barium palladium germanide (BaPd3Ge) in Imma, No. 74, arsenic incorporated on the germanium sublattice, site fraction 1/6 / HSE06 / D(E) averaged from about 0.4 eV below to about 0.4 eV above E_F: 0.334 states/eV per atom
Cd5ZnSe3Te3 in P3m1, No. 156, neutral tellurium monovacancy (site 1 of 3), cell size N_atoms = 36 / HSE06 / calculated largest spacing between adjacent energy levels near the Fermi level: 1.128 eV / calculated HOMO-LUMO gap: 1.128 eV
intermetallic La6AlBi in P4/mmm, No. 123, neutral lanthanum monovacancy (next to 4 Bi and 8 La), relative to the pure elements, supercell of 32 atoms / PET-OMat-S (machine-learned potential) / E_form: 0.80 eV
strontium oxide (SrO2) in Cmcm, No. 63, (100) surface, 12.9 Å thin film / LDA / ionization energy: 4.29 eV
TaFeGe in P63mc, (11-20) surface, 8.1 Å film / HSE06 / electron work function: 4.51 eV
zirconium palladium silicide (ZrPdSi) in Pnma, No. 62, arsenic incorporated on the silicon sublattice, site fraction 1/8 / HSE06 / substitution energy E_sub: -0.16 eV
intermetallic Nb7Mo in I4/mmm, No. 139, (100) surface, 6.9 Å thin film / r2SCAN / calculated bandgap: 0.00 eV
K2InGaTe4 in I-4 / PBEsol+D3(BJ) (remark: doubtful: it relaxed to a cell whose proportions differ from the given one's by over 8%) / conduction-band effective mass: 0.21 m0